| crystal | space group | system | theory | remark | a<sub>iso</sub>(⁹¹Zr) [MHz] |
|---|---|---|---|---|---|
| HfZrO4 | Pc | La on Hf's site next to a vacancy of O, polar orthorhombic phase, Hf and Zr in alternate (001) planes, charge +2, spin 1/2, on the O site with 2 Hf and 1 Zr at a mean 2.11 Å, about C1 symmetry, nucleus: Zr with 7 O at 2.05 to 2.23 Å, 3.16 Å from the atom with the most spin | r²SCAN on HSE06 geometries | the defect's images may have set the spin's place; the isotropic part is numerically unsure by about 3 MHz; the isotropic part lacks core polarization; in a test radical the isotropic part was over 25% off the all-electron value | 3.44 |
| monoclinic ZrO2 | P21/c | Hf on Zr's site next to N on O's site, charge +2, spin 1/2, on the O site with 3 Zr at a mean 2.09 Å, about C1 symmetry, nucleus: Zr with 7 O at 2.03 to 2.29 Å, 3.12 Å from the atom with the most spin | DD-PBE0 on HSE06 geometries | the isotropic part is numerically unsure by about 3 MHz; the isotropic part lacks core polarization | -17.9 |